Computed values

We ran transition-state theory on HSE06-D3(BJ)//r2SCAN+rVV10 (no better than guessing on published processes) on the initial uptake of tricarbonyl(trimethylenemethane)ruthenium with no inhibitor on Si(100)-(2×1), with one H on each dimer atom versus amorphous SiO2 with 4.1 OH per nm² (precursor at 10 Pa) (remark: r2SCAN+rVV10 missed its lab check on sticking probabilities; first steps on ideal surfaces, not a film's selectivity; one patch of a glass that a learned potential made; the limits are for a further step that takes 1 s or no time; the reference surface relaxed to a lower form; the slab has a lower form; this approach missed its lab check on selectivity; uptake on H-terminated Si is rough) and found that its upper-bound log10 relative uptake rate on H-passivated Si with respect to SiO2 at 350 °C is -1.8.